First-principles data

Compound & Symmetry & Case & Method & Result \\
\hline
Li2SiF6 & P321 & - & r2SCAN & lowest zone-center optical phonon frequency (negative if imaginary) 94.26 cm-1; ε_∞ (isotropic average) 1.929; zero-frequency electronic refractive index (directional average) 1.389; birefringence (n_e − n_o) -0.007 \\
C5H3ClN2O2 & P1, triclinic & - & r2SCAN+D3(BJ) & lowest zone-center optical phonon frequency (negative if imaginary) 58.89 cm-1 \\
UAl2 & Fd-3m & +2.4% uniaxial strain along [001] & PET-OMat-S (machine-learned potential) & lowest zone-center optical phonon frequency (negative if imaginary) 45.03 cm-1 \\
Ge2CuS3 & P-3m1, trigonal & - & PET-OMAD-S (machine-learned potential) & lowest zone-center optical phonon frequency (negative if imaginary) 71.93 cm-1 \\
RbInAsH & P63mc & - & LDA & lowest zone-center optical phonon frequency (negative if imaginary) 44.56 cm-1 \\
CoNi12Cu3 & P4/mmm, tetragonal & - & PET-OMat-S (machine-learned potential) & lowest zone-center optical phonon frequency (negative if imaginary) 81.81 cm-1 \\
RbAuTeSe2 & C2/c, monoclinic & - & PBEsol & lowest zone-center optical phonon frequency (negative if imaginary) 23.47 cm-1 \\
Hf2MnRh & P4/mmm, tetragonal & - & PET-OMat-S (machine-learned potential) & lowest zone-center optical phonon frequency (negative if imaginary) 82.57 cm-1 \\
FeRhAu & P4/nmm, tetragonal & - & MACE-MPA-0 (machine-learned potential) & lowest zone-center optical phonon frequency (negative if imaginary) 49.51 cm-1 \\
Mg2Zn4S5Te & P3, trigonal & - & PET-OMAD-S (machine-learned potential) & lowest zone-center optical phonon frequency (negative if imaginary) 62.86 cm-1 \\
Zr3InN & Pm-3m, cubic & - & PET-OMAD-S (machine-learned potential) & lowest zone-center optical phonon frequency (negative if imaginary) 135.5 cm-1 \\
PdIr3GeSi3 & R3, rhombohedral & - & PET-OMat-S (machine-learned potential) & lowest zone-center optical phonon frequency (negative if imaginary) 76.99 cm-1 \\
C16H6Cl2N4 & P21/c, monoclinic & - & PET-OMAD-S+D3(BJ) (machine-learned potential) & lowest zone-center optical phonon frequency (negative if imaginary) 18.11 cm-1 \\
Pb2BeZnSe4 & Pmmm, orthorhombic & - & MACE-MPA-0 (machine-learned potential) & lowest zone-center optical phonon frequency (negative if imaginary) -306.6 cm-1 \\
TaRh & P4/nmm, tetragonal & - & PET-OMat-S (machine-learned potential) & lowest zone-center optical phonon frequency (negative if imaginary) 109.7 cm-1 \\
potassium tetrahydridozincate (K2ZnH4) & I4/mmm, tetragonal & - & PBEsol & lowest zone-center optical phonon frequency (negative if imaginary) 82.47 cm-1; ε_∞ (isotropic average) 4.729; zero-frequency electronic refractive index (directional average) 2.175; birefringence (n_e − n_o) -0.185 \\